the fourth transition state in the aqueous oxidation of the Ge-Si bond of GeH(OH)2-SiH3 (a cluster model of SiGe) by H2O2, 3 further explicit waters, etchant at 1 mol/L, multistep oxidation; at this point: Si-O breaks and 3 H transfers by ωB97M-V/SMD//B3LYP-D4 => intrinsic atomic orbital charge on the central Ge 0.51 e, intrinsic atomic orbital charge on the leaving Si 1.00 e